r2SCAN+rVV10 run on a free-standing (101) film of 7 cation layers cut from polar orthorhombic (Pca21) ZrO2, polar axis c, bare (remark: not checked against measurements; includes the effect of the field from its faces' net charge; it may have no barrier to the lower form; only metastable) finished: excess normal force per unit width per face along the 5.06 Å cell edge (positive in tension) = -2.71 N/m, excess in-plane normal force per unit width per face perpendicular to the 5.06 Å cell edge (positive in tension) = 2.13 N/m, magnitude of the excess shear force per unit length per face along the 5.06 Å cell edge = 0.20 N/m